[DFT (PBEsol)] BeZn2CdTe4 in P-42m: formation energy per atom = -0.36 eV/atom
[LDA (VWN)] MgScPdCu in F-43m, cubic: electronic DOS in a window of about ±0.2 eV centered on the Fermi energy = 0.667 states/eV per atom, Fermi velocity averaged over the Fermi surface = 5.483 10⁵ m/s
[HSE06 hybrid DFT] Zn4InGaO7 in P6_3/mmc, hexagonal, -1.2% biaxial strain in the (11-20) plane: calculated electronic band gap = 2.81 eV [experimental value: Zn4InGaO7 (amorphous): optical gap = 2.85 eV (298 K, nominal target composition, film Zn content differs, Tauc plot)]
[DFT (PBEsol)] ordered Cs1.5Rb0.5S in P-4m2, tetragonal, at 1 GPa: frequency of the lowest Γ-point optical mode (negative values denote imaginary frequencies) = 43.91 1/cm, mean clamped-ion dielectric constant = 3.666, isotropically averaged refractive index n(λ → ∞) = 1.915, birefringence (ne − no) = -0.001